Simulation summary

With r2SCAN, we obtain for the C–vacancy complex in Ta in P42/mnm (most stable of the inequivalent Ta sites, vacancies equilibrated, in CH4/H2 at 1 bar each, assuming no compound precipitates) (remark: not checked against measurements) a log10 of the equilibrium concentration of dissolved C in atoms per host atom at 100 °C of -34.8, a log10 of the equilibrium concentration of dissolved C in atoms per host atom at 400 °C of -17.2 and a log10 of the equilibrium concentration of dissolved C in atoms per host atom at 800 °C of -8.7.